Calculated properties

SnPtSSe3 in Cm by rev-vdW-DF2 -> formation energy from the elements -0.41 eV/atom